Computed values

Q: What does MACE-MPA-0 (machine-learned potential) give for tetragonal ZrSnMgSrO$_6$ (space group No. 82)?
A: The volume is 13.1 Å³ per atom.

Task: estimate the GGA-PBEsol result for orthorhombic Pb$_2$Cs$_2$Cl$_3$Br$_3$ (space group No. 47).
Answer: volume 38.0 Å³ per atom